r²SCAN predicts that Sc<sub>2</sub>SnSb (#63) has a ratio of the density of states at the Fermi level to its mean on the emptier side of 0.87 and a mean density of states on the emptier side of 0.43 per eV per atom.